An unsupported (111) film with a thickness of 1.11 nm, made of cubic Ir (Fm-3m) (thickness: 5 atomic layers, top-side adsorbate: ordered Cl at 7.8 atoms/nm², temperature: 300 K, transport direction: [10-1], partitioning: atomic-sphere projection) was studied in r2SCAN (remark: the adsorbed atoms are so close that they probably repel and overlap), where its fraction of the ballistic conductance carried by the adsorbed Cl atoms equals 2.5 %, its relative contribution of atomic layer 1 from the top to the ballistic conductance equals 18.6 %, its relative contribution of atomic layer 2 from the top to the ballistic conductance equals 18.1 %, its relative contribution of atomic layer 3 from the top to the ballistic conductance equals 16.4 %, its relative contribution of atomic layer 4 from the top to the ballistic conductance equals 20.8 % and its relative contribution of atomic layer 5 from the top to the ballistic conductance equals 23.6 %.
splitting of CH2N(CH2)NH2* into co-products CH2NCH2* and NH2* on the (111) face of copper was studied in RPBE//rev-vdW-DF2, where its activation energy from the adsorbed reactant equals 0.78 eV.
Within ωB97X-D3(BJ), the gas-phase ligand exchange Ta((CH3)3CN)(N(CH3)2)3 + AlH3 → TaH((CH3)3CN)(N(CH3)2)2 + AlH2(N(CH3)2) is found to have a Δ_rS(298 K, 1 bar) of 43.1 J/(mol K) and a zero-point energy correction to the reaction enthalpy of 5.8 kJ/mol.
Within r²SCAN+rVV10, Nb on W's site beside a vacancy of S in free-standing monolayer 2H-WS2 (remark: a lower bound, as the guest's own compounds aren't counted; not checked against measurements) is found to have a defect formation energy in the neutral charge state, W-rich limit, bulk bcc Nb as the Nb reservoir of 1.09 eV and a defect formation energy in the neutral charge state, S-rich limit, bulk bcc Nb as the Nb reservoir of -0.18 eV.